fcc Ag, Cu substitutional, 1 in 27; GGA-PBEsol (remark: doubtful); density of states within about 0.4 eV of the Fermi energy: 0.324 states/eV per atom
LaSbTe (space group No. 129); GGA-PBEsol (remark: doubtful); density of states within about 0.4 eV of the Fermi energy: 0.221 states/eV per atom
LaB6 (space group No. 221); SCAN; density of states within about 0.4 eV of the Fermi energy: 0.128 states/eV per atom
Au (space group Fm-3m); GGA-PBEsol; density of states within about 0.4 eV of the Fermi energy: 0.321 states/eV per atom; free-carrier plasma energy averaged over all directions: 8.935 eV; direction-averaged ρλ: 8.353 10⁻¹⁶ Ω m² [experiment: plasma energy 9 eV]